ordered InSe<sub>0.5</sub>S<sub>0.5</sub> (Cm), freestanding sheet, thickness 1 layer by HSE06@PBE → ionization potential 6.65 eV
rutile-type O<sub>2</sub>Si(1 0 0) slab, film thickness 10.6 Å by PBE+D3 → ionization potential 8.57 eV; vs experimental value: O2Si (amorphous): ionisation energy = 9.4 eV
ordered Ge<sub>0.5</sub>Si<sub>0.5</sub>O<sub>2</sub>(0 0 1) slab (P2<sub>1</sub>/c), film thickness 7.0 Å by DFT (PBEsol) → ionization potential 7.18 eV
Ga<sub>6</sub>SSe<sub>3</sub>Te<sub>2</sub>, Te<sub>Se</sub> (q = 0) defect (site 1 of 2) in a sheet, 36-site supercell by SCAN (remark: doubtful) → ionization potential 5.99 eV
BiNbS<sub>2</sub>Se<sub>2</sub> (Pm), freestanding sheet, layer count 3 by r2SCAN+rVV10 (remark: doubtful) → ionization potential 5.58 eV
SrPbTe2 (R-3m), (11-20) surface, 4.7 Å film by DFT (PBE) → ionization potential 4.86 eV
alpha-OSn, freestanding sheet, layer count 2 by PBE+D3(BJ) → ionization potential 4.52 eV; vs experimental value: OSn (P4/nmm): ionisation energy = 4.65 eV (film, p-type, measured in air, photoelectron spectroscopy in air)
InSb3Te6, neutral Te vacancy (site 1 of 6) in a sheet, 20-atom cell by HSEsol (remark: doubtful) → ionization potential 4.66 eV